Simulation summary

| Crystal | System | Theory | Remark | EA [eV] |
|---|---|---|---|---|
| WSeTe | ultrathin sheet | r²SCAN | doubtful | 4.08 |
| GaTe | sheet | DFT-LDA | - | 3.76 |
| SnS₂ | ultrathin sheet, -0.8% uniaxial strain along the shortest lattice vector | GGA-PBE | - | 5.27 |
| Bi2As4Se6Te3 | sheet | PBE0@PBE | - | 4.43 |
| HgSbSeS2 | sheet, +3.2% biaxial strain in its plane | PBE+D3(BJ) | - | 4.83 |
| YSbTe₂Se | ultrathin sheet | r²SCAN | doubtful | 4.86 |
| VReS₄ | ultrathin sheet | GGA-PBEsol | - | 4.40 |
| WSTe | ultrathin sheet | HSE | doubtful | 2.85 |